Computed values

rhombohedral Sr2PdPtO6 (R-3) / r²SCAN / mean Bader charge (Sr) 1.63 e / mean Bader charge (Pd) 1.42 e / mean Bader charge (Pt) 1.62 e / mean Bader charge (O) -1.05 e
Gd6RhCl10 (P-1) / r²SCAN+rVV10 / net moment 0.00 μB/atom
trigonal AgZnIrF6 (P-31c) / r²SCAN / elastic constant (C11) 98.8 GPa / elastic constant (C12) 64.6 GPa / elastic constant (C13) 45.9 GPa / elastic constant (C33) 47.1 GPa / elastic constant (C44) 15.9 GPa / elastic constant (C15) 4.4 GPa
orthorhombic C4H4N6 (Fdd2) / r²SCAN+rVV10 / electron mass (along c) 3.2 m_e / electron mass (along b) 7.6 m_e / electron mass (along a) 19 m_e